DFT results

PET-OMat-S (machine-learned potential) gives monoclinic MgFeF4 [C2/c] a Voigt–Reuss–Hill shear modulus of 36.53 GPa, a VRH-averaged elastic modulus E of 95.22 GPa, a Poisson's ratio (Voigt–Reuss–Hill average) of 0.303, a polycrystalline longitudinal sound velocity of 5.932 km s⁻¹, a polycrystalline transverse sound velocity of 3.151 km s⁻¹ and a Debye characteristic temperature from elastic data of 461.2 K. PET-OMat-S (machine-learned potential) gives monoclinic Ba2VSe4 [P21/m] a Voigt–Reuss–Hill shear modulus of 10.85 GPa, a VRH-averaged elastic modulus E of 28.29 GPa, a frequency of the highest optical mode at Γ in the computed cell of 340.5 cm⁻¹, a Poisson's ratio (Voigt–Reuss–Hill average) of 0.303, a polycrystalline longitudinal sound velocity of 2.835 km s⁻¹ and a polycrystalline transverse sound velocity of 1.506 km s⁻¹. EAM (force field) predicts that monoclinic Pt4Ag [C2/m] has a Voigt–Reuss–Hill shear modulus of 55.16 GPa, a VRH-averaged elastic modulus E of 152.3 GPa, a c11 of 337.0 GPa, a c12 of 200.3 GPa, a c13 of 159.5 GPa and a c33 of 248.1 GPa. SevenNet-0 (machine-learned potential) predicts that orthorhombic SrMg2CrN4 [Pmn21] has a Voigt–Reuss–Hill shear modulus of 28.47 GPa, a VRH-averaged elastic modulus E of 76.84 GPa, a Poisson's ratio (Voigt–Reuss–Hill average) of 0.349, a polycrystalline longitudinal sound velocity of 5.834 km s⁻¹, a polycrystalline transverse sound velocity of 2.808 km s⁻¹ and a Debye characteristic temperature from elastic data of 389.6 K. Stillinger-Weber (force field) predicts that monoclinic Cd2Hg2S3Se [Pm] has a Voigt–Reuss–Hill shear modulus of 30.01 GPa, a VRH-averaged elastic modulus E of 77.33 GPa, a Poisson's ratio (Voigt–Reuss–Hill average) of 0.288, a polycrystalline longitudinal sound velocity of 3.947 km s⁻¹, a polycrystalline transverse sound velocity of 2.153 km s⁻¹ and a Debye characteristic temperature from elastic data of 242.3 K. SevenNet-0 (machine-learned potential) gives orthorhombic perovskite scandium aluminate a Voigt–Reuss–Hill shear modulus of 107.0 GPa, a VRH-averaged elastic modulus E of 272.9 GPa, a Poisson's ratio (Voigt–Reuss–Hill average) of 0.276, a polycrystalline longitudinal sound velocity of 9.104 km s⁻¹, a polycrystalline transverse sound velocity of 5.066 km s⁻¹ and a Debye characteristic temperature from elastic data of 791.5 K. In the lab, ScAlO3 (Pnma) shows a shear modulus of 140 GPa (perovskite, isotropic aggregate value), a longitudinal speed of sound of 9.25 km/s (polycrystal, bulk density 4.15 g/cm3) and a transverse speed of sound of 5.72 km/s (perovskite, isotropic aggregate). MACE-MPA-0+D3(BJ) (machine-learned potential) gives monoclinic Mg2SnGe2O8 [C2/m] a Voigt–Reuss–Hill shear modulus of 49.90 GPa, a VRH-averaged elastic modulus E of 134.3 GPa, a frequency of the highest optical mode at Γ in the computed cell of 662.1 cm⁻¹, a Poisson's ratio (Voigt–Reuss–Hill average) of 0.346, a polycrystalline longitudinal sound velocity of 6.457 km s⁻¹ and a polycrystalline transverse sound velocity of 3.136 km s⁻¹. DFT (PBEsol) gives SrCa3Zr4N8 [C2/m] a Voigt–Reuss–Hill shear modulus of 123.1 GPa, a VRH-averaged elastic modulus E of 298.8 GPa, a Poisson's ratio (Voigt–Reuss–Hill average) of 0.213, a polycrystalline longitudinal sound velocity of 7.921 km s⁻¹, a polycrystalline transverse sound velocity of 4.781 km s⁻¹ and a Debye characteristic temperature from elastic data of 666.0 K. DFT (PBEsol) gives monoclinic Si2GeO6 [C2] a Voigt–Reuss–Hill shear modulus of 33.09 GPa, a VRH-averaged elastic modulus E of 75.68 GPa, a SiO2–GeO2 mixing energy (P3221 endmembers as reference) of 10.22 meV/atom, a polycrystalline longitudinal sound velocity of 5.008 km s⁻¹, a polycrystalline transverse sound velocity of 3.231 km s⁻¹ and a Debye characteristic temperature from elastic data of 448.1 K. PET-OMat-S (machine-learned potential) gives tetragonal WCu4Al3 [P4/mmm] (remark: doubtful: it relaxed to a cell whose proportions differ from the given one's by over 8%) a Voigt–Reuss–Hill shear modulus of 46.62 GPa, a VRH-averaged elastic modulus E of 125.7 GPa, a c11 of 216.2 GPa, a c12 of 100.8 GPa, a c13 of 129.9 GPa and a c33 of 134.2 GPa. r2SCAN meta-GGA predicts that orthorhombic MnFe3Co2Ni4 [Pmm2] (remark: doubtful) has a Voigt–Reuss–Hill shear modulus of 60.93 GPa, a VRH-averaged elastic modulus E of 164.4 GPa, a frequency of the highest optical mode at Γ in the computed cell of 305.1 cm⁻¹, a MnFe5Ni4–MnCo5Ni4 mixing energy (Pmmm endmembers as reference) of -6.717 meV/atom, a Poisson's ratio (Voigt–Reuss–Hill average) of 0.349 and a polycrystalline longitudinal sound velocity of 5.592 km s⁻¹. PET-OMAD-S (machine-learned potential) gives Ti4Cu3 [P6/mmm] a Voigt–Reuss–Hill shear modulus of 54.47 GPa, a VRH-averaged elastic modulus E of 142.4 GPa, a c11 of 206.0 GPa, a c12 of 86.24 GPa, a c13 of 83.85 GPa and a c33 of 186.2 GPa. PET-OMat-S (machine-learned potential) gives monoclinic BaTeSe2 [C2/c] a Voigt–Reuss–Hill shear modulus of 9.65 GPa, a VRH-averaged elastic modulus E of 24.64 GPa, a Poisson's ratio (Voigt–Reuss–Hill average) of 0.276, a polycrystalline longitudinal sound velocity of 2.474 km s⁻¹, a polycrystalline transverse sound velocity of 1.375 km s⁻¹ and a Debye characteristic temperature from elastic data of 140.2 K. PET-MAD-S 1.6 (machine-learned potential) predicts that Au8CuIn2 [Immm] has a Voigt–Reuss–Hill shear modulus of 19.83 GPa, a VRH-averaged elastic modulus E of 55.87 GPa, a Poisson's ratio (Voigt–Reuss–Hill average) of 0.409, a polycrystalline longitudinal sound velocity of 2.911 km s⁻¹, a polycrystalline transverse sound velocity of 1.144 km s⁻¹ and a Debye characteristic temperature from elastic data of 145.6 K. MACE-MPA-0 (machine-learned potential) predicts that monoclinic Fe3Co2Ga [C2/m] has a Voigt–Reuss–Hill shear modulus of 77.14 GPa, a VRH-averaged elastic modulus E of 202.9 GPa, a frequency of the highest optical mode at Γ in the computed cell of 279.1 cm⁻¹, a Poisson's ratio (Voigt–Reuss–Hill average) of 0.315, a polycrystalline longitudinal sound velocity of 5.902 km s⁻¹ and a polycrystalline transverse sound velocity of 3.065 km s⁻¹. MACE-MPA-0 (machine-learned potential) gives orthorhombic EuCuGa2 [Cmcm] a Voigt–Reuss–Hill shear modulus of 25.48 GPa, a VRH-averaged elastic modulus E of 66.10 GPa, a frequency of the highest optical mode at Γ in the computed cell of 190.8 cm⁻¹, a Poisson's ratio (Voigt–Reuss–Hill average) of 0.297, a polycrystalline longitudinal sound velocity of 3.455 km s⁻¹ and a polycrystalline transverse sound velocity of 1.856 km s⁻¹. rigid-ion Morse (force field) predicts that Ca2ZnO3 [Immm] has a Voigt–Reuss–Hill shear modulus of 65.41 GPa, a VRH-averaged elastic modulus E of 167.7 GPa, a Poisson's ratio (Voigt–Reuss–Hill average) of 0.282, a polycrystalline longitudinal sound velocity of 7.000 km s⁻¹, a polycrystalline transverse sound velocity of 3.857 km s⁻¹ and a Debye characteristic temperature from elastic data of 556.2 K. PET-OMAD-S (machine-learned potential) predicts that YScAgZn [F-43m] has a Voigt–Reuss–Hill shear modulus of 26.87 GPa, a VRH-averaged elastic modulus E of 71.80 GPa, a c11 of 95.53 GPa, a c12 of 61.81 GPa, a c44 of 36.72 GPa and a Poisson's ratio (Voigt–Reuss–Hill average) of 0.336. PET-MAD-S 1.6 (machine-learned potential) gives La8AgGa2 [C2/m] a Voigt–Reuss–Hill shear modulus of 10.25 GPa, a VRH-averaged elastic modulus E of 28.06 GPa, a Poisson's ratio (Voigt–Reuss–Hill average) of 0.368, a polycrystalline longitudinal sound velocity of 2.702 km s⁻¹, a polycrystalline transverse sound velocity of 1.233 km s⁻¹ and a Debye characteristic temperature from elastic data of 132.6 K. MACE-MPA-0 (machine-learned potential) gives tetragonal Ni2AuCu [I-4m2] a Voigt–Reuss–Hill shear modulus of 55.56 GPa, a VRH-averaged elastic modulus E of 148.8 GPa, a c11 of 188.4 GPa, a c12 of 136.4 GPa, a c13 of 133.4 GPa and a c33 of 204.5 GPa. PET-OMat-S (machine-learned potential) gives tetragonal RhCo [P4mm] a Voigt–Reuss–Hill shear modulus of 112.3 GPa, a VRH-averaged elastic modulus E of 265.3 GPa, a c11 of 298.5 GPa, a c12 of 9.61 GPa, a c13 of 99.27 GPa and a c33 of 236.7 GPa. MACE-MPA-0 (machine-learned potential) gives cubic ordered InSb0.75P0.25 [P-43m] a Voigt–Reuss–Hill shear modulus of 17.89 GPa, a VRH-averaged elastic modulus E of 47.28 GPa, a frequency of the highest optical mode at Γ in the computed cell of 271.0 cm⁻¹, an InP–InSb mixing energy (F-43m endmembers as reference) of 18.08 meV/atom, a Poisson's ratio (Voigt–Reuss–Hill average) of 0.322 and an empirically predicted hardness HV of 2.701 GPa. r2SCAN meta-GGA gives orthorhombic Hg3TeSe2 [Cmc21] a Voigt–Reuss–Hill shear modulus of 13.17 GPa, a VRH-averaged elastic modulus E of 36.07 GPa, a Poisson's ratio (Voigt–Reuss–Hill average) of 0.369, a polycrystalline longitudinal sound velocity of 2.855 km s⁻¹, a polycrystalline transverse sound velocity of 1.302 km s⁻¹ and a Debye characteristic temperature from elastic data of 138.2 K. MACE-MPA-0+D3(BJ) (machine-learned potential) gives monoclinic Ca4Bi2AsPO12 [Cm] a Voigt–Reuss–Hill shear modulus of 33.82 GPa, a VRH-averaged elastic modulus E of 87.75 GPa, a frequency of the highest optical mode at Γ in the computed cell of 985.2 cm⁻¹, a Ca2BiAsO6–Ca2BiPO6 mixing energy (Cmc21 endmembers as reference) of 1.364 meV/atom, a Poisson's ratio (Voigt–Reuss–Hill average) of 0.297 and a polycrystalline longitudinal sound velocity of 4.828 km s⁻¹.